Simulation summary

| crystal | symmetry | case | method | remark | result |
|---|---|---|---|---|---|
| AlInSc2N4 | P4mm, tetragonal | - | PBEsol | without LO-TO splitting | highest-frequency Γ mode without LO–TO splitting 734 1/cm |
| SrRbH2F | P4/mmm, tetragonal | - | r2SCAN | without LO-TO splitting | highest-frequency Γ mode without LO–TO splitting 1114 1/cm |
| Sr3LaO4 | C2/m | - | MACE-MPA-0 (machine-learned potential) | - | K0 70 GPa |
| InAlO2 | I4mm, tetragonal | +2% uniaxial strain along [110], other dimensions held | r2SCAN | - | average nearest-neighbor distance ⟨dNN⟩ 1.994 Å; shortest Al–neighbor distance in the first coordination shell 1.914 Å; longest center-to-vertex distance in the Al coordination polyhedron 1.914 Å |